compound  symmetry  case  functional  electron effective mass [mₑ]
CdInS2Cl  P2/m, monoclinic  -  DFT (PBE)  0.20
Pb2ZrHfO6  R3m  +1.6% uniaxial strain along [0001]  WC  0.36